Calculations on MgHfPd<sub>4</sub>Zn<sub>2</sub> [P4/mmm] with DFT-r2SCAN yield a density of states at the Fermi level of 0.43 per eV per atom.
With DFT-r2SCAN, we obtain for VFe<sub>4</sub>Pt<sub>5</sub> [P4/mmm] a density of states at the Fermi level of 0.62 per eV per atom.
With DFT-r2SCAN, we obtain for LaNi<sub>2</sub>Ga<sub>3</sub> [Cmcm] a density of states at the Fermi level of 0.46 per eV per atom.
With DFT-r2SCAN, we obtain for CaPd<sub>6</sub>In<sub>5</sub> [Cmmm] a density of states at the Fermi level of 0.32 per eV per atom.
Calculations on TiV<sub>2</sub>S<sub>4</sub> [C2/m] with DFT-r2SCAN yield a density of states at the Fermi level of 0.20 per eV per atom.
Calculations on V<sub>5</sub>Co<sub>8</sub> [R-3m] with DFT-r2SCAN yield a density of states at the Fermi level of 0.75 per eV per atom.
With DFT-r2SCAN, we obtain for LaGaSi [P3m1] a density of states at the Fermi level of 0.24 per eV per atom.
With DFT-r2SCAN, we obtain for YFe<sub>2</sub>B<sub>6</sub> [Immm] a density of states at the Fermi level of 0.23 per eV per atom.
With DFT-r2SCAN, we obtain for Ag<sub>2</sub>GaAl [C2/c] a density of states at the Fermi level of 0.26 per eV per atom.
Calculations on 3R-Ta<sub>2</sub>CS<sub>2</sub> with r²SCAN+rVV10 yield a density of states at the Fermi level of 0.27 per eV per atom.
With DFT-r2SCAN, we obtain for Ta<sub>5</sub>Cr<sub>4</sub>Mn [P4/mmm] a density of states at the Fermi level of 0.64 per eV per atom.
With DFT-r2SCAN, we obtain for Ca2Ir3Zn [R-3m] a density of states at the Fermi level of 0.65 per eV per atom.
Calculations on YNi5P3 [Cmcm] with DFT-r2SCAN yield a density of states at the Fermi level of 0.53 per eV per atom.
Calculations on LaAu<sub>4</sub>Ga [Cmcm] with DFT-r2SCAN yield a density of states at the Fermi level of 0.42 per eV per atom.
With DFT-r2SCAN, we obtain for MgIn8Sn2 [C2/m] a density of states at the Fermi level of 0.37 per eV per atom.
With DFT-r2SCAN, we obtain for Cu<sub>8</sub>Ge<sub>2</sub>As [Immm] a density of states at the Fermi level of 0.25 per eV per atom.
With DFT-r2SCAN, we obtain for La<sub>2</sub>Ru<sub>3</sub> [Cmce] a density of states at the Fermi level of 0.47 per eV per atom.
With DFT-r2SCAN, we obtain for ThRh2 [P63/mmc] a density of states at the Fermi level of 0.23 per eV per atom.
With DFT-r2SCAN, we obtain for LiRh<sub>3</sub>Sn<sub>5</sub> [Pbcm] a density of states at the Fermi level of 0.28 per eV per atom.
Calculations on La<sub>3</sub>Zn [Immm] with DFT-r2SCAN yield a density of states at the Fermi level of 1.05 per eV per atom.
With DFT-r2SCAN, we obtain for BaMn<sub>3</sub>Ge<sub>2</sub> [P6<sub>3</sub>/mmc] a density of states at the Fermi level of 0.34 per eV per atom.
With DFT-r2SCAN, we obtain for V<sub>3</sub>Pd [Cmmm] a density of states at the Fermi level of 0.87 per eV per atom.
With DFT-r2SCAN, we obtain for Y2Ir5P2 [P4/mmm] a density of states at the Fermi level of 0.30 per eV per atom.
Calculations on U<sub>2</sub>TiS<sub>5</sub> [Pnma] with DFT-r2SCAN yield a density of states at the Fermi level of 0.23 per eV per atom.
Calculations on SrMgCu<sub>4</sub> [F-43m] with DFT-r2SCAN yield a density of states at the Fermi level of 0.68 per eV per atom.
With r²SCAN+rVV10, we obtain for PdF<sub>4</sub> [Cmce] a density of states at the Fermi level of 0.39 per eV per atom.
Calculations on Ca<sub>3</sub>Mg [P6<sub>3</sub>/mmc] with DFT-r2SCAN yield a density of states at the Fermi level of 1.14 per eV per atom.
With DFT-r2SCAN, we obtain for Cu3Au2Ga2 [C2/m] a density of states at the Fermi level of 0.26 per eV per atom.
Calculations on Sc<sub>6</sub>AuC<sub>4</sub> [Cmcm] with DFT-r2SCAN yield a density of states at the Fermi level of 0.29 per eV per atom.
With DFT-r2SCAN, we obtain for La<sub>2</sub>MgPt<sub>3</sub>Si<sub>4</sub> [P-4m2] a density of states at the Fermi level of 0.33 per eV per atom.
With DFT-r2SCAN, we obtain for Sc<sub>2</sub>Pd<sub>2</sub>Ag [P4/mbm] a density of states at the Fermi level of 0.71 per eV per atom.
Calculations on Cs₂IrI₂Br₄ [No. 139] with r²SCAN+rVV10 yield a density of states at the Fermi level of 0.57 per eV per atom.